Within LAK on r²SCAN geometries, an O atom (bonded to 3 In and 1 Ga; 3.48 Å from the defect) at an O vacancy (charge 0; the missing O was bonded to 3 In; nearest metals In at 1.6 Å, In at 1.8 Å, In at 2.3 Å, Ga at 3.6 Å and In at 3.8 Å) in amorphous In-Ga-O with In:Ga = 3:1 (remark: such values missed their lab check; a learned potential made the glass) is found to have a nuclear quadrupole coupling constant C_Q of ¹⁷O of 2.63 MHz. Within HSE06 on r²SCAN geometries, an O atom (bonded to 3 Ga at 1.83 to 2.00 Å) in amorphous In-Ga-O with In:Ga = 1:5 (pristine, quenched model 7) (remark: such values missed their lab check; a learned potential made the glass) is found to have a nuclear quadrupole coupling constant C_Q of ¹⁷O of 4.91 MHz. Within HSE06 on r²SCAN geometries, an O atom (bonded to 3 In and 1 Ga at 1.95 to 2.56 Å) in amorphous In-Ga-Zn-O (In:Ga:Zn = 3:2:1) (pristine, quenched model 5) (remark: such values missed their lab check; a learned potential made the glass) is found to have a nuclear quadrupole coupling constant C_Q of ¹⁷O of -2.15 MHz. Within LAK on r²SCAN geometries, an O atom (bonded to 1 Ga and 2 Zn; 2.98 Å from the defect) at interstitial H (charge -1; as H on metal; nearest metals Ga at 1.7 Å, In at 1.8 Å, Zn at 3.0 Å, In at 3.0 Å and Zn at 3.1 Å) in amorphous In-Ga-Zn-O (In:Ga:Zn = 2:1:2) (remark: such values missed their lab check; a learned potential made the glass; usually not the lowest form at this charge; includes a lasting rearrangement of the glass) is found to have a nuclear quadrupole coupling constant C_Q of ¹⁷O of 2.42 MHz. Within r²SCAN, an O atom (bonded to 2 In and 2 Zn at 1.95 to 2.12 Å) in amorphous In-Zn-O with In:Zn = 1:3 (pristine, quenched model 5) (remark: such values missed their lab check; a learned potential made the glass) is found to have a nuclear quadrupole coupling constant C_Q of ¹⁷O of -2.47 MHz and an asymmetry parameter η of the electric field gradient tensor of 0.60. An O atom (bonded to 2 In and 2 Zn; 3.95 Å from the defect) at interstitial H (charge +1; as a hydroxyl; nearest metals In at 2.6 Å, In at 2.7 Å, In at 2.8 Å, Zn at 3.0 Å and In at 3.1 Å) in amorphous In-Zn-O with In:Zn = 1:1 was studied in r²SCAN (remark: such values missed their lab check; a learned potential made the glass), where its nuclear quadrupole coupling constant C_Q of ¹⁷O equals -2.07 MHz and its asymmetry parameter η of the electric field gradient tensor equals 0.49. An O atom (bonded to 1 In, 1 Ga and 1 Zn; 3.72 Å from the defect) at interstitial H (charge -1; as H on metal; nearest metals Ga at 1.8 Å, In at 2.1 Å, Ga at 2.5 Å, Zn at 2.6 Å and Ga at 2.6 Å) in amorphous In-Ga-Zn-O (In:Ga:Zn = 1:3:2) was studied in r²SCAN (remark: such values missed their lab check; a learned potential made the glass; usually not the lowest form at this charge), where its nuclear quadrupole coupling constant C_Q of ¹⁷O equals 4.02 MHz and its asymmetry parameter η of the electric field gradient tensor equals 0.74. An O atom (bonded to 2 In and 2 Zn; to 1 In and 3 Zn without the defect; 3.07 Å from the defect) at interstitial H (charge -1; as a hydroxyl; nearest metals Zn at 2.5 Å, Zn at 2.7 Å, In at 2.7 Å, In at 3.0 Å and In at 3.0 Å) in amorphous In-Zn-O with In:Zn = 2:1 was studied in LAK on r²SCAN geometries (remark: such values missed their lab check; a learned potential made the glass; the structure isn't a minimum in HSE06; it may ionize in a larger cell; metals trap two of the electrons, and in HSE06 such forms are almost never as stable as charge +1; includes a lasting rearrangement of the glass), where its nuclear quadrupole coupling constant C_Q of ¹⁷O equals -1.85 MHz. Within r²SCAN, an O atom (bonded to 1 In, 1 Ga and 1 Zn; 2.79 Å from the defect) at an O vacancy (charge 0; the missing O was bonded to 2 In and 2 Zn; nearest metals In at 1.6 Å, In at 1.8 Å, Zn at 2.3 Å, Zn at 2.5 Å and Zn at 3.2 Å) in amorphous In-Ga-Zn-O (In:Ga:Zn = 3:1:1) (remark: such values missed their lab check; a learned potential made the glass; includes a lasting rearrangement of the glass) is found to have a nuclear quadrupole coupling constant C_Q of ¹⁷O of 5.45 MHz and an asymmetry parameter η of the electric field gradient tensor of 0.71. An O atom (bonded to 2 In, 1 Ga and 1 Zn; 2.57 Å from the defect) at an O vacancy with one H 3.8 Å away (charge -1; as H on metal; the missing O was bonded to 1 Ga and 2 Zn; the metals nearest to the vacant site are In at 1.6 Å, In at 1.8 Å, Zn at 1.9 Å, Zn at 3.5 Å and In at 3.6 Å) in amorphous In-Ga-Zn-O (In:Ga:Zn = 5:1:3) was studied in LAK on r²SCAN geometries (remark: such values missed their lab check; a learned potential made the glass; it may ionize in a larger cell; metals trap two of the electrons, and in HSE06 such forms are almost never as stable as charge +1), where its nuclear quadrupole coupling constant C_Q of ¹⁷O equals 2.22 MHz. An O atom (bonded to 2 In and 1 Ga; 3.82 Å from the defect) at an O vacancy holding two H (charge 0; as two H on metals; the missing O was bonded to 2 Ga; nearest metals Ga at 1.7 Å, Ga at 1.9 Å, Ga at 2.6 Å, In at 3.4 Å and In at 3.5 Å) in amorphous In-Ga oxide (In:Ga = 1:2) was studied in LAK on r²SCAN geometries (remark: such values missed their lab check; a learned potential made the glass; includes a lasting rearrangement of the glass), where its nuclear quadrupole coupling constant C_Q of ¹⁷O equals 4.84 MHz. Within LAK on r²SCAN geometries, an O atom (bonded to 1 Ga and 2 Zn; 3.01 Å from the defect) at interstitial H (charge -1; as H on metal; nearest metals Zn at 1.7 Å, Ga at 1.8 Å, Zn at 2.2 Å, Zn at 3.0 Å and Zn at 3.1 Å) in amorphous Ga-Zn-O with Ga:Zn = 1:5 (remark: such values missed their lab check; a learned potential made the glass; usually not the lowest form at this charge; the sign means little, as η is near 1) is found to have a nuclear quadrupole coupling constant C_Q of ¹⁷O of 2.89 MHz. Within HSE06 on r²SCAN geometries, an O atom (bonded to 1 In and 3 Zn; 3.87 Å from the defect) at interstitial H (charge -1; as a hydroxyl; nearest metals Zn at 2.4 Å, Zn at 2.4 Å, In at 2.6 Å, In at 2.7 Å and Zn at 2.7 Å) in amorphous In-Zn-O with In:Zn = 1:2 (remark: such values missed their lab check; a learned potential made the glass; it may ionize in a larger cell; metals trap two of the electrons, and in HSE06 such forms are almost never as stable as charge +1; includes a lasting rearrangement of the glass) is found to have a nuclear quadrupole coupling constant C_Q of ¹⁷O of -4.15 MHz. An O atom (bonded to 1 Ga and 2 Zn; to 1 Ga and 3 Zn without the defect; 1.78 Å from the defect) at interstitial H (charge -1; as a hydroxyl; nearest metals Zn at 2.4 Å, Ga at 2.5 Å, Ga at 2.6 Å, Zn at 2.6 Å and Ga at 2.9 Å) in amorphous Ga-Zn-O with Ga:Zn = 1:1 was studied in HSE06 on r²SCAN geometries (remark: such values missed their lab check; a learned potential made the glass; metals trap two of the electrons), where its nuclear quadrupole coupling constant C_Q of ¹⁷O equals -2.86 MHz. An O atom (bonded to 4 In; 3.86 Å from the defect) at an O vacancy (charge 0; the missing O was bonded to 2 In and 1 Ga; nearest metals In at 1.9 Å, In at 2.1 Å, Ga at 2.2 Å, In at 3.6 Å and In at 3.6 Å) in amorphous In-Ga-O with In:Ga = 2:1 was studied in r²SCAN (remark: such values missed their lab check; a learned potential made the glass; it may ionize in a larger cell; the sign means little, as η is near 1), where its nuclear quadrupole coupling constant C_Q of ¹⁷O equals -1.65 MHz and its asymmetry parameter η of the electric field gradient tensor equals 0.96. An O atom (bonded to 1 In, 2 Ga and 1 Zn; 3.27 Å from the defect) at interstitial H (charge -1; as a hydroxyl; nearest metals Zn at 2.2 Å, In at 2.4 Å, In at 2.6 Å, In at 2.8 Å and Ga at 3.3 Å) in amorphous In-Ga-Zn-O (In:Ga:Zn = 2:3:1) was studied in LAK on r²SCAN geometries (remark: such values missed their lab check; a learned potential made the glass; metals trap two of the electrons, and in HSE06 such forms are almost never as stable as charge +1), where its nuclear quadrupole coupling constant C_Q of ¹⁷O equals 3.92 MHz.